## O on N's site in a stack of monoclinic HfO2(010) between TiN(001) electrodes with 7.5 more O per nm², 4.4 Å inside the electrode from interface 1, at a site bonded to 6 Ti, 9.4×10¹³ per cm²
DFT (PBEsol) results
remark: one site in one model
QTAIM atomic charge of O: -1.36 e